DFT results

Formula, Space group, Case, Functional, Result
GaAl7N8, Cm, "Sr on Al's site, an ordered alloy, on the 2a site with 4 N neighbours at a mean 1.90 Å", DFT-HSE06, "d_min(Sr–N), q = +2 2.26 Å; displacement of Sr from the lattice site in charge state +2 0.14 Å; d_min(Sr–N), q = +1 2.28 Å; displacement of Sr from the lattice site in charge state +1 0.16 Å; d_min(Sr–N), q = 0 2.29 Å; displacement of Sr from the lattice site in charge state 0 0.18 Å"
InAl7N8, Cm, "Sr dopant on an Al site, ordered compound, not a random alloy, Wyckoff site 2a, 4 × N at d_avg = 1.91 Å", DD-RSH-CAM, "d_min(Sr–N), q = -1 2.31 Å; displacement of Sr from the lattice site in charge state -1 0.06 Å"